Simulation summary

- tetragonal Pd$_2$Ca$_2$Sr (#127), Pt incorporated on the Pd sublattice (PtPd), 1 in 12: r²SCAN+rVV10 ΔE$_{sub}$ -0.68 eV
- tetragonal Sn$_3$AuPd$_{12}$ (#123), Pt incorporated on the Pd sublattice (PtPd) (site 2 of 5), 1 in 24: PET-OMat-S (machine-learned potential) ΔE$_{sub}$ 0.12 eV
- AuCu2Zn (Pmmm), Ag substituting for Cu, 1 in 16: HSE06 (remark: doubtful: it includes the strain energy of another functional's geometry) ΔE$_{sub}$ 0.23 eV
- MgHf4InC2 (P-6m2), Sn substituting for In, 1 in 4: PBEsol ΔE$_{sub}$ -0.48 eV
- β-WB (Cmcm), Re substituting for W, 1 in 14: r²SCAN ΔE$_{sub}$ 0.56 eV
- tetragonal Rh$_2$Ir$_3$ (#139), Mn incorporated on the Rh sublattice (MnRh), 1 in 10: PBEsol ΔE$_{sub}$ -0.42 eV
- ScAl2N3 (Cm), Y substituting for Sc (site 2 of 2), 1 in 6: SevenNet-0 (machine-learned potential) ΔE$_{sub}$ 1.17 eV
- Ti$_2$Hf$_3$Se$_8$Te$_2$, Sb incorporated on the Se sublattice (SbSe) (site 1 of 8) in a sheet, 1 in 16: optPBE-vdW (remark: doubtful: it includes the strain energy of another functional's geometry) ΔE$_{sub}$ 1.93 eV
- hexagonal Rh$_3$W (#194), Zn incorporated on the Rh sublattice (ZnRh), 1 in 18: BLYP (remark: doubtful: it includes the strain energy of another functional's geometry) ΔE$_{sub}$ 0.04 eV
- hexagonal Co$_4$LaB (#191), Gd incorporated on the La sublattice (GdLa) (18-fold site), 1 in 6: PBEsol ΔE$_{sub}$ -0.61 eV
- Hg5Zn2Te7 (F222), In substituting for Hg (site 1 of 3), 1 in 10: PET-OMAD-S (machine-learned potential) ΔE$_{sub}$ -0.19 eV
- Nb3Au (Pm-3n), Zn substituting for Nb, 1 in 24: SevenNet-l3i5 (machine-learned potential) ΔE$_{sub}$ 0.31 eV
- rhombohedral Ag$_6$SrF$_8$ (#148), Cl incorporated on the F sublattice (ClF) (7-fold site), 1 in 24: r²SCAN ΔE$_{sub}$ 1.23 eV
- hexagonal Ta$_5$As$_2$P$_3$ (#187), Al incorporated on the As sublattice (AlAs), 1 in 6: HSE06 ΔE$_{sub}$ 3.08 eV
- HgZnSe2 (I-42d), Bi substituting for Hg, 1 in 10: mBEEF (remark: doubtful: it includes the strain energy of another functional's geometry) ΔE$_{sub}$ 1.31 eV
- orthorhombic Hg$_8$STe$_7$ (#42), vanadium incorporated on the Hg sublattice (site 2 of 4), 1 in 16: vdW-DF (remark: doubtful: it includes the strain energy of another functional's geometry) ΔE$_{sub}$ 0.37 eV
- W3SnS4Se4 (Pm), As substituting for S (site 1 of 4), 1 in 8: LDA (remark: doubtful: it includes the strain energy of another functional's geometry) ΔE$_{sub}$ 1.92 eV
- tetragonal CdMgSi$_2$P$_4$ (#82), Sb incorporated on the Cd sublattice (SbCd), 1 in 4: HSE06 (remark: doubtful: it includes the strain energy of another functional's geometry) ΔE$_{sub}$ 2.81 eV
- tetragonal Ga$_2$AsSb (#122), Ge incorporated on the As sublattice (GeAs), 1 in 8: AM05 (remark: doubtful: it includes the strain energy of another functional's geometry) ΔE$_{sub}$ 0.88 eV
- M-type TaLuO$_4$, As incorporated on the Ta sublattice (AsTa), 1 in 4: LDA (remark: doubtful: it includes the strain energy of another functional's geometry) ΔE$_{sub}$ 5.71 eV
- Zr5InPb3 (P63/mcm), Sn substituting for In, 1 in 4: r²SCAN ΔE$_{sub}$ -0.46 eV
- tetragonal Ga$_2$PdPtCa (#119), Al incorporated on the Ga sublattice (AlGa), 1 in 10: PBEsol ΔE$_{sub}$ -0.09 eV
- rhombohedral Cu$_4$ZrMg$_3$ (#166), Ti incorporated on the Zr sublattice (TiZr), 1 in 4: r²SCAN+SOC (remark: doubtful: it includes the strain energy of another functional's geometry) ΔE$_{sub}$ 0.27 eV
- orthorhombic TiBaO$_3$ (#20), Cs incorporated on the Ba sublattice (CsBa) (site 1 of 2), 1 in 6: PBEsol ΔE$_{sub}$ 5.25 eV
- rhombohedral TaZrC$_2$ (#166), vanadium incorporated on the Zr sublattice, 1 in 8: PET-OMat-S (machine-learned potential) ΔE$_{sub}$ 1.67 eV
- Zr2Sn2PtS10 (P-3m1), Sc substituting for Zr, 1 in 6: OFR2 (remark: doubtful: it includes the strain energy of another functional's geometry) ΔE$_{sub}$ 0.51 eV
- orthorhombic NiEuSi$_2$ (#63), Sr incorporated on the Eu sublattice (SrEu), 1 in 8: r²SCAN (remark: not the ground state) ΔE$_{sub}$ 0.75 eV
- tetragonal SnPt$_6$Zr (#123), Ga incorporated on the Sn sublattice (GaSn), 1 in 4: HSE06 ΔE$_{sub}$ -0.27 eV
- tetragonal YC2 (I4/mmm), Se substituting for C, 1 in 16: MACE-MPA-0 (machine-learned potential) ΔE$_{sub}$ 1.09 eV
- trigonal Ga$_2$In$_2$SSe$_3$ (#156), Zn incorporated on the In sublattice (ZnIn) (next to 1 In and 3 S), 1 in 8: PET-OMat-S+D3(BJ) (machine-learned potential) ΔE$_{sub}$ 0.30 eV
- monoclinic GaIn$_6$PAs$_6$ (#8), Sn incorporated on the As sublattice (SnAs) (site 2 of 6), 1 in 18: LDA (remark: doubtful: it includes the strain energy of another functional's geometry) ΔE$_{sub}$ 1.31 eV
- cubic VCsN$_2$ (#227), Ta incorporated on the vanadium sublattice (Ta$_\text{V}$), 1 in 8: HSE06 ΔE$_{sub}$ -0.46 eV